Simulation summary

Crystal & Space group & Case & Method & Remark & Result \\
\hline
step in which adsorbed Ta(CH$_3$)$_3$Cl$_2$ and adsorbed AlI$_3$ react to give adsorbed Ta(CH$_3$)$_3$Cl and adsorbed AlClI$_3$ on Al-terminated Al$_3$Ta(110) & - & - & harmonic transition-state theory on r2SCAN+rVV10//rev-vdW-DF2 & the same calculation in rev-vdW-DF2 missed its lab check on barriers; an adsorbed state has a lower form, perhaps behind a barrier; no saddle was found on the path; further bonds break past the saddle & log10 of the forward rate constant in s⁻¹ (200 °C, per site at unit coverages) 7.6; log10 of the forward rate constant in s⁻¹ (300 °C, per site at unit coverages) 9.0; log10 of the forward rate constant in s⁻¹ (400 °C, per site at unit coverages) 9.9 \\
amorphous SiO$_2$ surface at a coverage of 4.1 Si-CH$_3$ groups per nm² & - & Si atom (in a molecule with no bond to the surface; bonded to 3 O and C) of intact adsorbed (3-aminopropyl)triethoxysilane, adsorption density 0.69 nm⁻² & r2SCAN ΔSCF on r2SCAN+rVV10 geometries & not checked against measurements; one small patch, and a learned potential made the glass & core-level Si 2p3/2 binding-energy shift (relative to Si bonded to 3 O and C in gaseous APTES) -0.43 eV; initial-state part of the Si 2p3/2 shift (relative to Si bonded to 3 O and C in gaseous APTES) 0.20 eV; final-state (screening) part of the Si 2p3/2 shift (relative to Si bonded to 3 O and C in gaseous APTES) -0.63 eV \\
freestanding HfO$_2$ membrane with (110) faces and 6 cation layers, derived from the tetragonal P42/nmc polymorph & - & both surfaces with 1 × (2 Cl in place of one O) per 26 Å² cell each, indexed to a 3.6 Å × 3.6 Å × 5.2 Å cell & r2SCAN on r2SCAN+rVV10 geometries & not checked against measurements; the film left that phase as it relaxed, and what it became depends on the search & excess energy per surface area (mean of both faces, relative to the crystal and free HCl and H2O at 0 K) 0.751 J/m²; energy relative to the bulk monoclinic (P21/c) phase and free HCl and H2O at 0 K 350.5 meV per cation; magnitude of the difference between its faces' vacuum levels 0.00 eV \\
alpha-Al2O3 & R-3c & Y on Al's site next to a vacancy of Al, in the lowest form on its migration path & DFT-HSE06 & a rival form or path lies close; not checked against measurements & relaxation volume (charge -3, Fermi level at the valence band top) 17.8 Å³; relaxation volume (charge -3, Fermi level at the conduction band bottom) -6.9 Å³ \\
a-InGaZnO (In:Ga:Zn = 1:4:1) & - & Ga atom (bonded to 5 O at 1.87 to 2.04 Å) (the lower in coupling of 2 such), pristine structure from quench run 1 & DFT-r2SCAN & such values missed their lab check; a learned potential made the glass & quadrupole coupling C_Q of ⁷¹Ga -13.9 MHz; field-gradient asymmetry η 0.49 \\
anatase TiO$_2$ & - & Au dopant on a Ti site & G₀W₀@r2SCAN + r2SCAN relaxation energies & spin-orbit coupling matters here, and is left out; less sure for a partly filled d or f shell; the host's gap is unsure; not converged with the cell's size; not checked against measurements & transition level above valence band (-1/-3) 2.45 eV \\
O* + HBr* → Br* + OH* on Mo(321) & - & - & rev-vdW-DF2 & this method missed its lab check & activation barrier from the separately adsorbed reactants 0.09 eV \\
free pair of neutral antimony and hafnium atoms & - & head-on approach along the lowest potential curve found, at the stated c.m. energy & scalar-relativistic PBE0 & not checked against measurements; lacks spin-orbit coupling, which matters here & distance of closest approach (at 1 eV) 2.034 Å; distance of closest approach (at 3 eV) 1.952 Å; distance of closest approach (at 10 eV) 1.780 Å; distance of closest approach (at 30 eV) 1.542 Å; distance of closest approach (at 100 eV) 1.246 Å \\
gas-phase dissociative electron attachment e⁻ + InMe2(CF3) → InMe2⁻ + CF3 & - & - & r2SCAN-D4//ωB97X-D3(BJ) & not checked against measurements & thermochemical threshold energy at 0 K 1.37 eV \\
wurtzite AlN alloyed with Yb at 33.3% of the cation sites & - & fully relaxed, single Al$_{32}$Yb$_{16}$N$_{48}$ SQS & r2SCAN+rVV10 & - & mean Born effective charge of Al (perpendicular to c) 2.62 e; mean Born effective charge of Al (along c) 2.73 e; mean Born effective charge of Yb (perpendicular to c) 2.93 e; mean Born effective charge of Yb (along c) 3.20 e; mean Born effective charge of N (perpendicular to c) -2.72 e; mean Born effective charge of N (along c) -2.89 e \\
wurtzite Al$_{0.67}$Sc$_{0.33}$N alloyed with Ga at 33.3% of the cation sites & - & fully relaxed, single Sc$_{16}$Al$_{16}$Ga$_{16}$N$_{48}$ SQS & DFT-PBEsol & - & static permittivity perpendicular to c (at fixed strain) 10.61; static permittivity along c (at fixed strain) 13.71 \\
Cl2 adsorbed on hydroxylated hexagonal La2O3(0001), with 10.0 OH per nm² & - & coverage 0.83 per nm², intact & rev-vdW-DF2//r2SCAN+rVV10 & not checked against measurements; one of several forms of this termination; the surface is metastable, as it has a lower form; at best metastable, as a reacted form is lower in r2SCAN+rVV10; a bond of the surface opens & adsorption energy (negative if bound) -0.86 eV \\
Al$_3$La$_2$Ge$_4$ & Cmce, no. 64 & r²SCAN geometry, a < c < b setting & DFT-HSE06 & - & ballistic conductance per area (across the (111) plane) 0.309 ×10¹⁵ S/m² \\
amorphous InGaZnO4 & - & O atom (bonded to 1 In, 2 Ga and 2 Zn; 3.16 Å from the defect) at interstitial H (charge -1; as a hydroxyl; nearest metals Ga at 2.6 Å, Zn at 2.6 Å, Zn at 2.8 Å, In at 2.9 Å and In at 3.1 Å) & HSE06 on r2SCAN geometries & such values missed their lab check; a learned potential made the glass; metals trap two of the electrons, and in HSE06 such forms are almost never as stable as charge +1 & quadrupole coupling C_Q of ¹⁷O 2.23 MHz \\
Si & - & substitutional Pb, charge-neutral & PBEsol (partly with r2SCAN force constants) + T-matrix & not checked against measurements & resonant phonon-scattering frequency 1.8 THz \\
free pair of neutral neon and krypton atoms & - & head-on approach along the lowest potential curve found, at the stated c.m. energy & scalar-relativistic CCSD(T) & the same calculation in r2SCAN missed its lab check on noble gases' repulsion below 80 eV & distance of closest approach (at 1000 eV) 0.4516 Å; distance of closest approach (at 3000 eV) 0.2956 Å \\
Cp/IrAl(110) (Al/Ir-terminated) & - & supercell area of 1.02 nm² & RPBE//rev-vdW-DF2 & not checked against measurements; lies above a mixture of thinner and denser layers in rev-vdW-DF2 & mean formation energy per adsorbate (2.9 per nm², against CH4(g) and H2(g)) 6.80 eV \\
gas-phase ion-pair formation e⁻ + GeCl4(NHMe2) → GeCl3(NHMe2)⁺ + Cl⁻ + e⁻ & - & - & B2GP-PLYP-D3(BJ)//ωB97X-D3(BJ) & not checked against measurements & thermochemical threshold energy at 0 K 5.78 eV \\
gas-phase negative ion formation via e⁻ + MoCl$_2$(CO) → MoCl(CO)⁻ + Cl & - & - & ωB97M-V//ωB97X-D3(BJ) & not checked against measurements; a ground state's spin is unsure & thermochemical threshold energy at 0 K 2.29 eV \\
first intermediate in the aqueous cleavage of the Si-O bond of SiH3-OSiH3 (a cluster model of hydrogen silsesquioxane) by HF with H3O⁺ & - & 3 further explicit waters, etchant at 1 mol/L, its parts already together, associative path; at this point: adduct & ωB97M-V/SMD//B3LYP-D4 & - & Si-O Wiberg bond order (bond to the leaving group) 0.48; intrinsic atomic orbital charge on the central Si 1.02 e; intrinsic atomic orbital charge on the leaving O -0.98 e; Si-F Wiberg bond order (new bond) 0.34 \\
aqueous [Co(C2H3N4)(H2O)5]⁺ & - & octahedral, quartet, ligand bound by 1 ring N; ligand, in any protonation state: 3-amino-1,2,4-triazole & ωB97M-V/SMD//B3LYP-D4 with no outer waters & - & HOMO energy -9.173 eV; LUMO energy (may be a diffuse state) 0.509 eV; continuum solvation energy -334.9 kJ/mol; dipole moment (about the center of mass) 11.51 D \\
(Zn, Si) co-doped layered hexagonal AlN with 8.33% Zn and 8.33% Si on the cation sites, layers held flat & - & in-plane lattice fixed to that of wurtzite (0001) at -2% biaxial strain, one Al$_{40}$Zn$_4$Si$_4$N$_{48}$ special quasirandom structure & DFT-r2SCAN & the same calculation in HSE06 missed its lab check & computed band gap (counting any defect levels) 3.72 eV \\
wurtzite CdSe & P63mc & Ge on Se's site & DD-RSH-CAM & - & distance from the Ge atom to its nearest neighbour, Se (charge +4) 2.53 Å; displacement of the Ge atom from the lattice site (charge +4) 2.23 Å; distance from the Ge atom to its nearest neighbour, Se (charge +2) 2.51 Å; displacement of the Ge atom from the lattice site (charge +2) 1.98 Å; distance from the Ge atom to its nearest neighbour, Cd (charge 0) 2.61 Å; displacement of the Ge atom from the lattice site (charge 0) 0.07 Å \\
Ru(0001), with a quarter layer of O in hcp hollows (2×2) & - & Cl atom (in ClHSi; bonded to Si, and to Ru of the surface) of reacted SiH3Cl (split into ClHSi (on O and Ru) and 2 × H (on Ru)), coverage 0.99 per nm² & r2SCAN on r2SCAN+rVV10 geometries & other products may be lower & Bader charge of Cl (ground state) -0.66 e; Bader charge of Cl (with the core hole, counting its charge) -0.06 e; adsorbate's gain of Bader electrons with the core hole (which overstates the charge transfer) 0.60 \\
polar orthorhombic (Pca21) Hf$_{0.5}$Zr$_{0.5}$O$_2$ with Lu on 6.25% of the cation sites and compensating vacancies on 1.56% of the O sites & - & (001) film, -2% biaxial strain, one Hf$_{15}$Zr$_{15}$Lu$_2$O$_{63}$ SQS & r2SCAN+rVV10 & - & mean Bader charge of Lu 2.20 e; mean Bader charge of Hf 2.72 e; mean Bader charge of Zr 2.68 e; mean Bader charge of O -1.36 e \\
gas-phase reaction [Sn(NH2)2]2 → 2 Sn(NH2)2 & - & - & CCSD(T)//PBE0-D3(BJ) & not checked against measurements & dissociation enthalpy at 298 K 142.5 kJ/mol \\
breakdown of Rh(CH$_2$CHCH$_2$)(CO) already adsorbed on rhodium (111) into Rh(CH$_2$CHCH$_2$)* and CO* & - & - & optB88-vdW//rev-vdW-DF2 & this method puts whole depositions too far uphill & reaction energy (each species adsorbed separately) 0.13 eV \\
the aqueous cleavage of the Ge-Si bond of GeHF2-SiH3 (a cluster model of SiGe) by HF2⁻ & - & 3 further explicit waters, etchant at 1 mol/L, associative path & ωB97M-V/SMD//B3LYP-D4 & this method missed its lab check; B3LYP-D4 and ωB97M-V disagree, so the saddle may be misplaced; ωB97M-V's barriers for Ge and SiGe are far above those from measured etch rates & Gibbs energy barrier at 25 °C (largest rise from the reactants or any minimum reached first) 148.2 kJ/mol; log10 of the Eyring rate per bond in s⁻¹ (25 °C, 1 mol/L of etchant) -13.2; log10 of the second-order Eyring rate constant per bond in L mol⁻¹ s⁻¹ (25 °C, dilute limit) -13.2 \\
Ag atom dissolved interstitially in amorphous TaC & - & starting positions at the largest voids, after relaxation, mean over sites & RPBE on r2SCAN geometries & the same calculation in r2SCAN missed its lab check; a learned potential made the glass; other atoms move most in some hops; the glass settled further at some sites; some hops don't start from their lowest state; single hops understate the barrier to diffusion & barrier of the easiest single hop 1.56 eV; solution energy at the easiest hop's saddle (against bulk Ag) 2.61 eV \\
AlH(CH$_3$)$_2$I* + Cu* -> Al(CH$_3$)$_2$I* + CuH* step on the Al-terminated θ-CuAl$_2$(001) slab & - & - & harmonic transition-state theory on r2SCAN+rVV10//rev-vdW-DF2 & the same calculation in rev-vdW-DF2 missed its lab check on barriers; only an estimate, as no saddle converged & log10 of the backward rate constant in s⁻¹ (300 °C, per site at unit coverages) 5.8 \\
AlAs & F-43m & Se on As's site at the antiphase boundary on (110), after sliding sideways from the ideal structure, charge +1 & DFT-r2SCAN & - & distance from Se to its nearest atom (on the site nearest the fault plane) 2.517 Å; distance from Se to its nearest atom (far from the fault) 2.555 Å \\
adsorbate-free W(110) & - & Cl atom (bonded to 3 W of the surface; one of 3 alike) of reacted SiCl4 (split into ClSi (on W) and 3 × Cl (on W)), adsorption density 0.88 nm⁻² & r2SCAN+rVV10 & other products may be lower & shortest bond length Cl-W (to the surface) 2.47 Å; longest bond length Cl-W (to the surface) 2.61 Å; height above the adsorbate-free surface's top heavy atom 1.9 Å \\